Simulation summary

(CH$_{3}$)$_{3}$CNH$_{2}$* → CH$_{3}$C(CH$_{2}$)(CH$_{3}$)NH$_{2}$* + H* on Ir(111) at a MeCp precoverage of 1.9 nm⁻², 1.61 nm² of surface per periodic cell by rev-vdW-DF2 (remark: this method missed its lab check on clean surfaces' barriers; the clean surface's cell may differ in width) => transition-state destabilisation relative to the clean surface, both energies referenced to the gas (positive = less stable) 0.53 eV
monoclinic HfO$_{2}$, Ti–O complex (Ti$_{\mathrm{Hf}}$–O$_{\mathrm{i}}$), charge -1, spin 1/2, about C1 symmetry, nucleus: O with 1 O at 2.03 Å and 3 Hf at 2.08 to 2.22 Å, 2.03 Å from the atom with the most spin by HSE06 (remark: this charge is never the stable one) => principal component of A(¹⁷O) with the smallest absolute value 12.6 MHz, ¹⁷O HFC principal value A$_{ii}$ (second largest in magnitude) 13.3 MHz, ¹⁷O HFC principal value A$_{ii}$ (greatest in magnitude) -183 MHz, core correction A$_{1c}$ to the ¹⁷O Fermi-contact hyperfine coupling 56.8 MHz
Pd [Fm-3m], one argon atom captured by a single vacancy, Ar atmosphere, P = 1 bar, vacancy fraction at its equilibrium value, no compounds assumed to form by r²SCAN+rVV10 on rescaled r²SCAN geometries (remark: not checked against measurements; run without spin, though r2SCAN would give the crystal moments) => log10 of the equilibrium concentration of dissolved Ar in atoms per host atom at 100 °C -68.3, log10 of the equilibrium concentration of dissolved Ar in atoms per host atom at 400 °C -40.8, log10 of the equilibrium concentration of dissolved Ar in atoms per host atom at 800 °C -28.0
single CO molecule + free-standing monolayer h-BN with an 16-atom, four-ring pyrene-shaped pore and 10 rim atoms each terminated by one H, the two faces of the relaxed defect are inequivalent, one labelled upper by r²SCAN+rVV10 (remark: r2SCAN+rVV10 missed its lab check on the few such cases measured; only a gas that has settled in a well meets a barrier) => E$_{TS}$ − E$_{sheet}$ − E$_{gas}$ for permeation -0.109 eV
ordered Mg$_{0.125}$Zn$_{0.875}$Se [F-43m], Si-for-Zn substitution (Si$_{\mathrm{Zn}}$), ordered alloy, 24g site, CN = 4 (Se), mean bond 2.46 Å by DD-RSH-CAM (remark: a further charge may be stable) => upper limit of the stable charge-state range 2 e, lowest stable charge state 0.00 e
amorphous In-Ga-Zn oxide (In:Ga:Zn = 10:1:1), O atom (bonded to 3 In and 1 Ga; 2.92 Å from the defect) at an O vacancy with one H 3.1 Å away (charge -1; as H on metal; the missing O was bonded to 4 In; the metals nearest to the vacant site are In at 1.7 Å, In at 1.9 Å, In at 2.2 Å, In at 3.1 Å and In at 3.7 Å) by HSE06 on r²SCAN geometries (remark: such values missed their lab check; a learned potential made the glass; it may ionize in a larger cell; metals trap two of the electrons, and in HSE06 such forms are almost never as stable as charge +1) => nuclear quadrupole coupling constant C_Q of ¹⁷O 2.89 MHz
reaction of YCl$_{3}$ with SiH$_{2}$Cl$_{2}$ to form Y(SiHCl$_{2}$)Cl$_{2}$ and HCl in the gas phase by collision-limit rate theory on ωB97M-V//ωB97X-D3(BJ) (remark: not checked against measurements; no saddle was found, and the real rate may be far lower; a species has a lower isomer; an atom bridges the metal and another atom in the product) => upper bound on log10 k$_{HPL}$ at 100 °C (k in cm³/molecule/s) -31.4, upper bound on log10 k$_{HPL}$ at 200 °C (k in cm³/molecule/s) -26.8, upper bound on log10 k$_{HPL}$ at 300 °C (k in cm³/molecule/s) -23.8, upper bound on log10 k$_{HPL}$ at 400 °C (k in cm³/molecule/s) -21.7
Os [P6$_{3}$/mmc], under [10-10] uniaxial tensile stress by r2SCAN => lowest phonon frequency at 10% tensile strain (small-supercell wavevectors, translational modes excluded, negative if imaginary) 1.98 THz, lowest phonon frequency at 12.5% tensile strain (small-supercell wavevectors, translational modes excluded, negative if imaginary) 1.15 THz
rutile GeO2 [P42/mnm], Ga on Ge's site next to Ga on Ge's site, in its lowest form at each charge by HSEsol (remark: not checked against measurements) => trace of the relaxation volume tensor for q = -1, E$_{F}$ at the VBM 6.3 Å3, ΔV$_{rel}$ (q = -1, E$_{F}$ = E$_{C}$) -2.0 Å3
H at an interstitial site in amorphous In-Si-Zn oxide (In:Si:Zn = 3:1:2 at. ratio), E$_{F}$ = E$_{CBM}$, μ = ½E(H$_{2}$) by r2SCAN (remark: a learned potential made the glass; not checked against measurements) => standard deviation of the formation energy over sites, charge state +1 0.29 eV, SD over sites of the formation energy E$_{f}$ in the -1 charge state (non-hydride configurations excluded at -1) 0.40 eV
low-density a-InGaZnO$_{4}$ model with ρ = 4.75 g·cm⁻³, O atom (neighbours Ga at 1.86 Å (which has 4 O), Zn at 2.06 Å (3 O), Zn at 2.09 Å (4 O), In at 2.20 Å (4 O); 6.91 Å from the defect) at an O vacancy (charge +1; the missing O was bonded to 1 In, 1 Ga and 2 Zn; nearest metals Ga at 2.0 Å, In at 2.1 Å, Zn at 2.7 Å, Zn at 2.8 Å and In at 3.3 Å) by r2SCAN (remark: a learned potential made the glass; this form is never the stable one in HSE06) => s-orbital spin population in the atom's PAW sphere 0.008 electrons, p-projected spin density integrated over the atomic PAW sphere 0.048 electrons
HfZrO4 [Pc], W on Hf's site next to interstitial H, net spin 1 μB at charge +2 and 2 μB at charge +1, in a metastable form at charge +1 by DD-r²SCAN (remark: the pair isn't bound at some charges) => (2+/+) charge transition level above the VBM 3.54 eV, (2+/+) charge transition level below the CBM 2.79 eV
uncovered Al(111) surface, reaction ZnEt* → Zn* + Et* (further dissociation; following ZnEt2 → ZnEt* + Et*; the grafted Zn is bonded to three Al of the surface), cell cross-section 1.10 nm² parallel to the surface by r²SCAN+rVV10 => ZPE correction to E$_{a}$ -0.04 eV, ZPE contribution to the reaction energy ΔE -0.02 eV
RuAl [Pm-3m], vacancy-assisted Sc migration, initial configuration Sc on Ru site plus V(Ru), ground-state pair has Sc shifted to the Al site by PBEsol on r²SCAN geometries (remark: the same calculation in r2SCAN missed its lab check; an upper bound) => diffusion activation energy at constant vacancy concentration 2.13 eV
Ag atom inserted into amorphous InGaZnO$_{4}$, in charge state +1, mean value across supercells by r²SCAN+rVV10 on r²SCAN geometries (remark: not checked against measurements; a learned potential made the glass) => E$_{m}$ for migration 10 Å away from the lowest-energy site 1.94 eV
single P atom adsorbed on Au(111) by r²SCAN+rVV10 => adatom–Au bond length (shortest) at the most stable site 2.34 Å, elevation above the unadsorbed surface's outermost atom at the energetically lowest site 1.54 Å, Bader charge at the lowest-energy site 0.19 e, magnitude of the adatom's Hirshfeld magnetic moment (spin only) at the lowest-energy site 0.00 Bohr magnetons, energy in the hcp hollow less that in the fcc hollow 0.211 eV
amorphous 1:1:2 indium-gallium-zinc oxide, O atom (bonded to 1 In, 1 Ga and 2 Zn; 3.01 Å from the defect) at interstitial H (charge -1; as a hydroxyl; nearest metals Zn at 2.4 Å, Zn at 2.5 Å, Zn at 2.6 Å, Zn at 2.7 Å and In at 2.8 Å) by r2SCAN (remark: not checked against measurements; a learned potential made the glass; it may ionize in a larger cell; metals trap two of the electrons, and in HSE06 such forms are almost never as stable as charge +1; without the cell's charged background, about 0.2 eV higher per unit of positive charge; with the core hole its sign may differ) => O 1s binding energy shift without final-state effects, relative to the O average in the defect-free film 0.33 eV, O 1s binding energy shift without final-state effects, relative to the same atom in the absence of the defect -0.11 eV
surface of dried amorphous SiO$_{2}$, with exposed Si atoms under strain and 1.4 free OH per square nanometre, C atom (bonded to H, 2 C and Ru, and to Si of the surface) of intact adsorbed (benzene)(1,3-cyclohexadiene)ruthenium, at a coverage of 0.69/nm² by r²SCAN ΔSCF on r²SCAN+rVV10 geometries (remark: not checked against measurements; one small patch, and a learned potential made the glass; the surface is metastable, as it has a lower form) => core-level C 1s binding-energy shift (relative to C bonded to H, 2 C and Ru in gaseous Ru(C6H6)(chd), 1.43, 1.52 and 2.16 Å from its heavy neighbours) 1.92 eV, initial-state part of the C 1s shift (relative to C bonded to H, 2 C and Ru in gaseous Ru(C6H6)(chd), 1.43, 1.52 and 2.16 Å from its heavy neighbours) 2.39 eV, final-state (screening) part of the C 1s shift (relative to C bonded to H, 2 C and Ru in gaseous Ru(C6H6)(chd), 1.43, 1.52 and 2.16 Å from its heavy neighbours) -0.47 eV
reaction SiH$_{2}$I$_{2}$* → SiHI$_{2}$* + H* on Si-terminated PtSi(011) (axes b < a < c) precovered with 5.1 F per nm², 1.58 nm² of surface per periodic cell by harmonic transition-state theory on optB88-vdW//rev-vdW-DF2 (remark: the same calculation in rev-vdW-DF2 missed its lab check on clean surfaces' barriers) => base-10 logarithm of the per-site reverse rate constant in s⁻¹ at 300 °C and unit coverages 8.6
Ga vacancy near the SiO$_{2}$/GaN(1-100) interface, depth 6.3 Å in GaN from interface 1, 4 N nearest neighbours by r2SCAN (remark: one site in one model; shallow levels aren't counted; the defect moves or rebonds away from this site) => stable charge state at the VBM of GaN 3 e, stable charge state at the CBM of GaN -3 e
clean (-111) face of ZrO$_{2}$ in the monoclinic phase, Cl atom (bonded to B, and to Zr of the surface; one of 2 alike) of intact adsorbed BCl3, at a coverage of 0.75/nm² by r²SCAN+rVV10 => length of the Cl–B bond 2.01 Å, bond length between adsorbate Cl and surface Zr 2.75 Å, height along the surface normal, measured from the adsorbate-free slab's topmost heavy atom 1.3 Å
Ga$_{2}$O$_{3}$ in the amorphous phase, O atom (bonded to 3 Ga; 3.17 Å from the defect) at interstitial H (charge +1; as a hydroxyl; nearest metals Ga at 2.4 Å, Ga at 2.4 Å, Ga at 2.8 Å, Ga at 3.0 Å and Ga at 3.3 Å) by r2SCAN (remark: not checked against measurements; a learned potential made the glass; without the cell's charged background, about 0.2 eV higher per unit of positive charge; with the core hole its sign may differ) => O 1s binding energy shift without final-state effects, relative to the O average in the defect-free film 0.30 eV, O 1s binding energy shift without final-state effects, relative to the same atom in the absence of the defect 0.21 eV
clean diamond(001)-2×1, neutral As atom on C's site, 1.01 nm² cell by r²SCAN+rVV10 (remark: a carrier lies partly on the slab's underside; includes a rearrangement of the surface; the reference's carrier lies at the surface, so it depends on that one's depth) => q$_{Bader}$(As), first atomic layer 0.90 e
La$_{2}$Hf$_{2}$O$_{7}$ glass, reaction Hf-O + NH3 → Hf-NH2 + H-O of one molecule with one Hf-O bond, minimum from a search over such bonds by PBE0-D3(BJ) on r²SCAN+rVV10 geometries (remark: the same calculation in r2SCAN+rVV10 missed its lab check on reaction energies; a learned potential made the glass; the search is unsure in glasses with a metal; the attacked bond doesn't fully break) => E(product) − E(empty glass) − E(free molecule) -0.12 eV
α-Al$_{2}$O$_{3}$ [R-3c], Cl–N complex (Cl$_{\mathrm{O}}$–N$_{\mathrm{O}}$), charge +1, spin 1/2, about C1 symmetry, nucleus: O with 4 Al at 1.86 to 1.98 Å, 2.71 Å from the atom with the most spin by r²SCAN on HSE06 geometries => e²qQ/h for ¹⁷O 2.22 MHz, local spin population from Voronoi analysis 0.017 electrons
the first transition state in the aqueous cleavage of the Si-Si bond of SiH(OSiH3)2-SiH3 (a cluster model of silicon's native oxide) by water (helped by H3PO4), 3 further explicit waters, etchant at 1 mol/L, associative path; at this point: Si-O forms and H transfer by B3LYP-D4/C-PCM => Si–Si(leaving group) distance 2.348 Å, imag. freq. (abs. value) 160 cm⁻¹, Si···O distance for the bond being formed 1.915 Å, angle between the forming bond and the leaving-group bond 92 degrees
Co [Fm-3m], step running along the [011] direction on the (100) facet, non-reconstructed (11 -1 1) vicinal slab, 1 ML step height, 13.5 Å terrace width by RPBE on rescaled PBEsol geometries (remark: the same calculation in r2SCAN+rVV10 missed its lab check) => step formation energy E$_{step}$ per unit cell along the step 188 meV, formation energy per unit length of step edge 74.7 meV/Å
amorphous Ga-Zn oxide (Ga:Zn = 2:1), O atom (bonded to 1 Ga and 2 Zn; 2.82 Å from the defect) at an O vacancy (charge +2; the missing O was bonded to 2 Ga and 1 Zn; nearest metals Ga at 1.8 Å, Zn at 2.3 Å, Ga at 2.4 Å, Ga at 3.1 Å and Ga at 3.1 Å) by HSE06 on r²SCAN geometries (remark: such values missed their lab check; a learned potential made the glass) => nuclear quadrupole coupling constant C_Q of ¹⁷O 4.53 MHz
4H-SiC [P63mc], Ru on Si's site, on the hexagonal site of Si, net spin 0 μB at charge 0 and 1 μB at charge -1 by HSE06 (remark: such values missed their lab check) => emission bandwidth at 0 K for hole capture by a center of charge -1 0.37 eV
single Co interstitial in bond-switching amorphous SiO$_{2}$ of ordinary density, charge state +2, averaged over the lowest-energy site in each cell by r2SCAN (remark: this method missed its lab check; the glass is a bond-switching model) => nearest-neighbour distance from Co 2.00 Å
Te-substituted AlP (F-43m, 1.56% Te occupancy on the P site, 3.8×10²⁰ cm⁻³), periodic dopants in the neutral charge state, lattice vectors of the r2SCAN-relaxed undoped host, spin-orbit effects omitted by HSE06 on r²SCAN geometries (remark: not checked against measurements) => root-mean-square matrix element for electron scattering by dopants, multiplied by the cell volume, at wavevector transfer 1.15 Å⁻¹ and 0.00 eV from the band edge 120 eV Å³
Nb$_{4}$N$_{3}$ [I4/mmm], vacancy-assisted Zr migration, on the Nb sublattice, in a pair with one Nb vacancy by RPBE on r²SCAN geometries (remark: the same calculation in r2SCAN missed its lab check) => diffusion activation energy at constant vacancy concentration 3.71 eV